## monoclinic Pt7Rh5 in C2/m, Pd_Pt (next to 6 Pt and 6 Rh), 1/21 substitution
DFT (PBEsol) results
density of states within about 0.4 eV of the Fermi energy: 1.567 states/eV per atom

## tetragonal CrTi2Zn in P4/mmm, (1 1 0) facet, thickness t = 8.7 Å
DFT (r2SCAN) results
density of states within about 0.2 eV of the Fermi energy: 1.270 states/eV per atom

## trigonal Al2C3Hf8N3 in P-3m1, neutral Vac_Hf (next to 3 C), supercell of 48 atoms
r²SCAN+D3(BJ)-ATM results
density of states within about 0.4 eV of the Fermi energy: 0.277 states/eV per atom

## monoclinic Ag2B2S3Se in C2, Te_S (site 2 of 2), 1/12 substitution
mBEEF results
calculated widest band gap in the vicinity of the Fermi level: 2.054 eV
calculated occupied-unoccupied gap: 2.054 eV

## Ag2Co2Cu, (001) thin film, roughly 11 angstroms thick, using the ordered phase's crystallographic axes, outermost silver atoms replaced by nickel
DFT (r2SCAN) results
density of states within about 0.2 eV of the Fermi energy: 0.768 states/eV per atom
near-E_F spin polarization: -67.40 %
maximum spin magnetic moment on a single atom: 2.003 Bohr magnetons

## rhombohedral FHK2 in R-3m, neutral Vac_K, supercell of 52 atoms
hybrid DFT (HSE06) results
calculated widest band gap in the vicinity of the Fermi level: 4.584 eV
calculated occupied-unoccupied gap: 0.000 eV
net spin magnetization integrated over the cell: 1 Bohr magnetons
maximum spin magnetic moment on a single atom: 0.199 Bohr magnetons

## monoclinic HfSe3 in P2_1/m, vanadium-on-Hf substitution, 1/8 substitution
rVV10 results
a-axis length: 5.420 Å
cell parameter along the b axis: 3.735 Å
unit-cell edge length c: 9.517 Å
average distance from the impurity site to the 8 nearest atoms: 2.682 Å
relative change in volume per atom: -2.035 %

## Ca3In2Mg2, (001) thin film, roughly 10 angstroms thick, using the ordered phase's crystallographic axes, outermost calcium atoms replaced by barium
vdW-DF2 results
work function: 2.7 eV

## Fr5Br2I3 in C2/m
DFT (PBEsol) results
remark: without LO-TO splitting
top zone-centre optical mode: 70 cm-1

## tetragonal CoFePd4 in P4/mmm
PET-OMat-S (machine-learned potential) results
ΔE_f: -0.1 eV/atom

## TaW5Mo6 in Immm, neutral Mo vacancy (next to 2 Ta and 6 W), 24-atom cell
DFT (r2SCAN) results
density of states within about 0.4 eV of the Fermi energy: 0.491 states/eV per atom

## trigonal Au2BaMgZn2 in P-3m1, (10-10) facet, thickness t = 3.9 Å
HISS results
remark: doubtful
density of states within about 0.2 eV of the Fermi energy: 0.281 states/eV per atom

## ZrNb2Mo2 in Cmcm
HSE03 results
density of states within about 0.2 eV of the Fermi energy: 1.013 states/eV per atom

## Sc5Se4S in I4/m, (100) surface, 8.5 Å film
WC results
work function: 2.8 eV

## monoclinic Co2LuMg3Y3 in Pm
PET-OMat-S (machine-learned potential) results
ΔE_f: -0.2 eV/atom

## monoclinic Nb3ReSe8 in Cm
HSEsol results
magnetic moment: 0.2 μB/atom